First-principles data

Q: What does PBE give for TaNiSi [#216]?
A: The lattice constant a is 5.667 angstrom, the density ρ is 9.769 g/cm^3 and the mean nearest-neighbor separation is 2.454 angstrom.

When unstrained K2TiCl6 (Fm-3m) is measured, the density is 2.4 g/cm³ (298 K).
Q: What does PBEsol give for vacancy-ordered double perovskite K2TiCl6 [Fm-3m] (-0.8% uniaxial strain along [110])?
A: The density ρ is 2.462 g/cm^3, the mean nearest-neighbor separation is 2.572 angstrom, the shortest Ti–X distance (X in the first shell) is 2.331 angstrom, the longest Ti bond length in the first coordination shell is 2.335 angstrom and the avg. transverse strain εT is 0.212 %.

Task: estimate the PBEsol result for WVO₄ [#71].
Answer: ΔHf -2.26 eV per atom

Task: estimate the LDA result for Si₅C₇ [#38] (at 0.5 gigapascals).
Answer: mean atomic volume 12.5 Å3/atom

Q: What does PBEsol give for Sc₆InN₇ [#166] (+4.5% equibiaxial strain in (0001))?
A: The elastic strain energy is 62.03 meV per atom and the ⟨σ∥⟩ (tension positive) is 18.24 GPa.

Q: What does PBEsol give for TaW₂MoP₄ [#8]?
A: The lattice constant a is 14.04 angstrom, the lattice parameter b is 3.221 angstrom, the c-axis lattice parameter is 5.603 angstrom, the density ρ is 10.98 g/cm^3, the mean nearest-neighbor separation is 2.447 angstrom and the ∠(a, c) of the conventional cell is 113.5 degrees.

Q: What does PBEsol give for LuScSi2O7 [C2] (+3.6% biaxial strain in the (100) plane)?
A: The theoretical minimum direct energy gap is 4.478 eV.

Q: What does PET-MAD-S 1.6 (machine-learned potential) give for CuZr [#8]?
A: The ΔHf is -0.15 eV per atom.

Q: What does LAK give for Y₂PdInPb₄ [#123] (remark: doubtful: it includes the strain energy of another functional's geometry)?
A: The ΔHf is -0.27 eV per atom.

Task: estimate the r²SCAN+rVV10 result for Hf4CN3 [R-3m].
Answer: average DOS within approximately ±0.2 eV of the Fermi level 0.260 states/eV per atom

Q: What does PBEsol give for ordered In₀.₇₅Ga₀.₂₅P [#38] (atomic ordering with C2 symmetry)?
A: The mean atomic volume is 24.0 Å3/atom.

Q: What does PBE give for ordered Cd₀.₄Zn₀.₆O [#160] (+3% equibiaxial strain in (10-10))?
A: The c-axis lattice parameter is 43.87 angstrom, the density ρ is 5.753 g/cm^3, the mean nearest-neighbor separation is 2.050 angstrom, the shortest O–X distance (X in the first shell) is 1.991 angstrom, the longest O bond length in the first coordination shell is 2.263 angstrom and the out-of-plane strain ε⊥ for the (10-10) orientation is -3.509 %.

Task: estimate the r²SCAN0 result for vacancy-ordered double perovskite Rb2SnBr6 [Fm-3m].
Answer: theoretical bandgap energy 3.28 eV

Q: What does EAM (force field) give for Mo₂PtAg [#25]?
A: The bulk modulus B0 is 139 GPa.

Task: estimate the LDA result for La₂BiAlO₆ [#12].
Answer: effective mass of electrons 1.16 m₀

Task: estimate the PBEsol result for Mg3ZnO4 [Pm-3m].
Answer: bulk modulus B0 165 GPa

Q: What does HSEsol give for VCoSi [#216] (+1% equibiaxial strain in (001))?
A: The theoretical bandgap energy is 1.40 eV.

Q: What does Tersoff (force field) give for ordered Si₀.₁₂₅Ge₀.₈₇₅ [#156] (-4.5% strain along the [0001] axis, no transverse cell relaxation) (remark: without LO-TO splitting)?
A: The maximum zone-center phonon frequency (no LO-TO splitting) is 458 cm⁻¹.

Q: What does RPBE give for In2YAlN4 [Cm]?
A: The direction-averaged hole mass mh (harmonic mean) is 1.935 m₀.

Task: estimate the MACE-MPA-0 (machine-learned potential) result for TaRuZn₂ [#225].
Answer: ΔHf 0.10 eV per atom

Q: What does PBEsol give for CdSnSb₂ [#122] (+0.75% equibiaxial strain in (001))?
A: The mean atomic volume is 34.1 Å3/atom.

Task: estimate the PBEsol result for K₂AgSbCl₆ [#225].
Answer: lowest q = 0 optical phonon frequency ν_opt (minus sign if imaginary) -60.72 cm⁻¹

Task: estimate the PBEsol result for SrCa₂F₆ [#164] (-2.4% equibiaxial strain in (0001)).
Answer: static εr 7.6

Task: estimate the LDA result for Ag6InSn [P4/mmm] (+1% biaxial strain in the (001) plane).
Answer: average DOS within approximately ±0.2 eV of the Fermi level 0.304 states/eV per atom, elastic strain energy 0.716 meV per atom and ⟨σ∥⟩ (tension positive) 0.595 GPa